When a substitutional C impurity at the O site (CO) in polar orthorhombic hafnium(IV) oxide (space group Pca21, #29) (O site with Hf coordination number 4 and average bond distance 2.18 Å, supercell moment 1 μB for charge +3, 0 μB for charge +2) is calculated with HISS (remark: it has rearranged away from the named sites; such values missed their lab check), the vertical emission energy for recombination of a conduction band electron with the defect in charge state +3 is 2.16 eV, the vertical excitation energy from the defect level to the CBM, initial charge state +2 is 4.71 eV, the vertical optical emission energy, defect to valence band, charge +2 before capture is 2.26 eV and the optical ionization energy (vertical) for hole detrapping from charge +3 is 4.81 eV. We ran HISS on N on O's site next to a vacancy of Zn in InGaZnO4 (space group P2/m) (with its cations ordered, on the O site with 3 In + 1 Zn neighbours at a mean 2.12 Å, and after taking an electron on the O site with 2 Ga + 2 Zn neighbours at a mean 1.99 Å, net spin 0 μB at charge +3 and 1 μB at charge +2) (remark: it has rearranged away from the named sites; the same atoms are lower as another defect; an unsure charge correction; such values missed their lab check) and found that its vertical emission energy for recombination of a conduction band electron with the defect in charge state +3 is 0.07 eV, its vertical excitation energy from the defect level to the CBM, initial charge state +2 is 3.49 eV, its vertical optical emission energy, defect to valence band, charge +2 before capture is 0.56 eV and its optical ionization energy (vertical) for hole detrapping from charge +3 is 3.98 eV. We ran r2SCAN on a B–vacancy defect pair (BSi–VSi) in zinc-blende SiGe (ordered compound, not a random alloy, M_tot(q = +1) = 0 μB, M_tot(q = 0) = 1 μB) (remark: the same atoms are lower as another defect; one charge would lose its carrier to a band; such energies were too low in their lab check) and found that its vertical emission energy for recombination of a conduction band electron with the defect in charge state +1 is 0.74 eV. When Au on Si's site next to interstitial Na in diamond cubic Si (space group Fd-3m) (net spin 1 μB at charge +1 and 0 μB at charge 0) is calculated with DD-r2SCAN (remark: the spin is unsure; such values missed their lab check), the vertical emission energy for recombination of a conduction band electron with the defect in charge state +1 is 0.74 eV, the vertical excitation energy from the defect level to the CBM, initial charge state 0 is 0.97 eV, the vertical optical emission energy, defect to valence band, charge 0 before capture is 0.18 eV and the optical ionization energy (vertical) for hole detrapping from charge +1 is 0.41 eV. We ran r2SCAN on a substitutional Sr impurity at the Ga site (SrGa) in β-gallium sesquioxide (space group C2/m, #12) (Ga site with O coordination number 6 and average bond distance 2.00 Å, supercell moment 1 μB for charge +2, 2 μB for charge +1) (remark: the same atoms are lower as another defect; the spin is unsure; may be a broken-symmetry spin state; one charge would lose its carrier to a band; such energies were too low in their lab check) and found that its vertical emission energy for recombination of a conduction band electron with the defect in charge state +2 is 2.55 eV. When an Y–H defect pair (Y(Zr)–H(i)) in HfZrO4 (hafnium zirconate) (space group Pc, #7) (total magnetic moment 1 μB for q = -1 and 0 μB for q = -2, metastable configuration at q = -1) is calculated with DD-r2SCAN (remark: one charge is never the lowest (negative U); such values missed their lab check), the vertical emission energy for recombination of a conduction band electron with the defect in charge state -1 is 0.97 eV and the vertical excitation energy from the defect level to the CBM, initial charge state -2 is 5.39 eV. We ran HSE06 on antisite As on the B sublattice (AsB) in c-boron monoarsenide (spin magnetic moments of 1 and 0 μB in charge states +1 and 0, respectively) (remark: such energies were too low in their lab check) and found that its vertical emission energy for recombination of a conduction band electron with the defect in charge state +1 is 0.48 eV, its vertical excitation energy from the defect level to the CBM, initial charge state 0 is 0.59 eV, its vertical optical emission energy, defect to valence band, charge 0 before capture is 1.23 eV and its optical ionization energy (vertical) for hole detrapping from charge +1 is 1.35 eV. We ran DD-r2SCAN on a Ca–S defect pair (CaGa–SN) in alpha-gallium mononitride (spin magnetic moments of 1 and 0 μB in charge states +1 and 0, respectively) (remark: such values missed their lab check) and found that its vertical emission energy for recombination of a conduction band electron with the defect in charge state +1 is 2.46 eV, its vertical excitation energy from the defect level to the CBM, initial charge state 0 is 3.66 eV and its optical ionization energy (vertical) for hole detrapping from charge +1 is 1.23 eV. We ran HSE06 on a vacancy–H defect pair (V(Ga)–H(i)) in zinc-blende gallium monoarsenide (spin magnetic moments of 1 and 0 μB in charge states -1 and -2, respectively) (remark: such energies were too low in their lab check) and found that its vertical emission energy for recombination of a conduction band electron with the defect in charge state -1 is 0.75 eV, its vertical excitation energy from the defect level to the CBM, initial charge state -2 is 1.01 eV, its vertical optical emission energy, defect to valence band, charge -2 before capture is 0.34 eV and its optical ionization energy (vertical) for hole detrapping from charge -1 is 0.60 eV. When a vacancy of O next to a vacancy of O in α-quartz SiO2 (space group P3221) (net spin 1 μB at charge +1 and 0 μB at charge 0, in a metastable form at charge 0) is calculated with HSE06 (remark: one charge is never the lowest (negative U); such energies were too low in their lab check), the vertical emission energy for recombination of a conduction band electron with the defect in charge state +1 is 1.30 eV, the vertical excitation energy from the defect level to the CBM, initial charge state 0 is 3.94 eV, the vertical optical emission energy, defect to valence band, charge 0 before capture is 3.88 eV and the optical ionization energy (vertical) for hole detrapping from charge +1 is 6.52 eV. We ran HISS on a substitutional C impurity at the O site (CO) in m-zirconium(IV) oxide (O site with Zr coordination number 4 and average bond distance 2.21 Å, supercell moment 1 μB for charge -1, 0 μB for charge -2) (remark: one charge is never the lowest (negative U); the host also self-traps holes; such values missed their lab check) and found that its vertical optical emission energy, defect to valence band, charge -2 before capture is 2.49 eV and its optical ionization energy (vertical) for hole detrapping from charge -1 is 4.50 eV. We ran HISS on Li on Al's site in alpha-Al2O3 (space group R-3c) (net spin 1 μB at charge -1 and 0 μB at charge -2) (remark: such values missed their lab check) and found that its vertical emission energy for recombination of a conduction band electron with the defect in charge state -1 is 5.74 eV, its vertical excitation energy from the defect level to the CBM, initial charge state -2 is 8.98 eV, its vertical optical emission energy, defect to valence band, charge -2 before capture is 0.46 eV and its optical ionization energy (vertical) for hole detrapping from charge -1 is 3.71 eV.